DFT results

crystal & symmetry & case & functional & result \\
\hline
rutile molybdenum(IV) oxide & - & sheared by +3.6% between the [110] and [001] axes & PBEsol+DMFT & largest persistent d-electron local moment in the paramagnet 1.674 μB; largest unscreened (instantaneous) d-shell local moment 2.154 μB \\
MnCaSi$_{2}$O$_{6}$ & #148 & -2% strain applied along the [11$\bar{2}$0] axis & PBEsol+DMFT & largest persistent d-electron local moment in the paramagnet 4.869 μB; largest unscreened (instantaneous) d-shell local moment 4.882 μB \\
TiMoGe2 & Imm2 & - & PBEsol+DMFT & largest persistent d-electron local moment in the paramagnet 0.141 μB; largest unscreened (instantaneous) d-shell local moment 1.762 μB; ratio of the quasiparticle effective mass to the band mass 1.133 \\
MoPt & P4/nmm & - & PBEsol+DMFT & largest persistent d-electron local moment in the paramagnet 0.059 μB; largest unscreened (instantaneous) d-shell local moment 1.768 μB; ratio of the quasiparticle effective mass to the band mass 1.081 \\
SnNiF$_{6}$ & #148 & external pressure of 2.5 GPa & PBEsol+DMFT & largest persistent d-electron local moment in the paramagnet 1.928 μB; largest unscreened (instantaneous) d-shell local moment 1.947 μB \\
RhRbCs$_{2}$F$_{6}$ & #148 & sheared by +1.5% between the [11$\bar{2}$0] and [0001] axes & PBEsol+DMFT & largest persistent d-electron local moment in the paramagnet 0.000 μB; largest unscreened (instantaneous) d-shell local moment 0.795 μB \\
FeSi & P6/mmm & on the lattice of FeGe & PBEsol+DMFT & largest persistent d-electron local moment in the paramagnet 1.153 μB; largest unscreened (instantaneous) d-shell local moment 2.000 μB; ratio of the quasiparticle effective mass to the band mass 2.828 \\
Cr$_{3}$Sr$_{2}$As$_{2}$O$_{2}$ & #119 & (001) in-plane biaxial strain of -1% & PBEsol+DMFT & largest persistent d-electron local moment in the paramagnet 3.671 μB; largest unscreened (instantaneous) d-shell local moment 3.804 μB \\
Al$_{4}$Ni$_{3}$Fe & #123 & - & PBEsol+DMFT & largest persistent d-electron local moment in the paramagnet 0.322 μB; largest unscreened (instantaneous) d-shell local moment 1.631 μB; ratio of the quasiparticle effective mass to the band mass 1.310 \\
hexagonal close-packed titanium & - & -2% strain applied along the [0001] axis & PBEsol+DMFT & largest persistent d-electron local moment in the paramagnet 0.125 μB; largest unscreened (instantaneous) d-shell local moment 1.675 μB; ratio of the quasiparticle effective mass to the band mass 1.202 \\
ScRu2GeP & I4mm & - & PBEsol+DMFT & largest persistent d-electron local moment in the paramagnet 0.000 μB; largest unscreened (instantaneous) d-shell local moment 1.434 μB; ratio of the quasiparticle effective mass to the band mass 1.065 \\
Ni$_{3}$Pt$_{6}$CoFe$_{2}$ & #12 & - & PBEsol+DMFT & largest persistent d-electron local moment in the paramagnet 2.857 μB; largest unscreened (instantaneous) d-shell local moment 3.020 μB \\
Sr2MnO2Cl2 & I4/mmm & +0.8% uniaxial strain along [001] & PBEsol+DMFT & largest persistent d-electron local moment in the paramagnet 4.789 μB; largest unscreened (instantaneous) d-shell local moment 4.811 μB \\
RhSrKF$_{6}$ & #149 & - & PBEsol+DMFT & largest persistent d-electron local moment in the paramagnet 0.016 μB; largest unscreened (instantaneous) d-shell local moment 0.782 μB \\
RuMgGe$_{2}$O$_{6}$ & #12 & in the unit cell of MgRuPb$_{2}$O$_{6}$ & PBEsol+DMFT & largest persistent d-electron local moment in the paramagnet 0.790 μB; largest unscreened (instantaneous) d-shell local moment 1.675 μB \\
NbIr5 & Cmmm & - & PBEsol+DMFT & largest persistent d-electron local moment in the paramagnet 0.057 μB; largest unscreened (instantaneous) d-shell local moment 1.686 μB; ratio of the quasiparticle effective mass to the band mass 1.005 \\
PtTi$_{2}$S$_{4}$Se$_{2}$ & #156 & - & PBEsol+DMFT & largest persistent d-electron local moment in the paramagnet 0.036 μB; largest unscreened (instantaneous) d-shell local moment 1.456 μB \\
RuMo & #51 & - & PBEsol+DMFT & largest persistent d-electron local moment in the paramagnet 0.125 μB; largest unscreened (instantaneous) d-shell local moment 1.780 μB; ratio of the quasiparticle effective mass to the band mass 1.152 \\
TiZrSi$_{2}$ & #38 & - & PBEsol+DMFT & largest persistent d-electron local moment in the paramagnet 0.047 μB; largest unscreened (instantaneous) d-shell local moment 1.628 μB; ratio of the quasiparticle effective mass to the band mass 1.096 \\
Sn$_{2}$Pd$_{2}$Ba & #12 & - & PBEsol+DMFT & largest persistent d-electron local moment in the paramagnet 0.017 μB; largest unscreened (instantaneous) d-shell local moment 0.632 μB; ratio of the quasiparticle effective mass to the band mass 1.006 \\
PtCoMn$_{2}$ & #123 & - & PBEsol+DMFT & largest persistent d-electron local moment in the paramagnet 2.306 μB; largest unscreened (instantaneous) d-shell local moment 2.904 μB \\
PtCoSi$_{4}$ & #123 & - & PBEsol+DMFT & largest persistent d-electron local moment in the paramagnet 0.000 μB; largest unscreened (instantaneous) d-shell local moment 1.281 μB; ratio of the quasiparticle effective mass to the band mass 1.042 \\
Hf2MoIn & P4/mmm & at 6 GPa & PBEsol+DMFT & largest persistent d-electron local moment in the paramagnet 0.050 μB; largest unscreened (instantaneous) d-shell local moment 1.674 μB; ratio of the quasiparticle effective mass to the band mass 1.041 \\
LiFeF4 & Cmmm & +1.6% uniaxial strain along [100] & PBEsol+DMFT & largest persistent d-electron local moment in the paramagnet 4.809 μB; largest unscreened (instantaneous) d-shell local moment 4.827 μB \\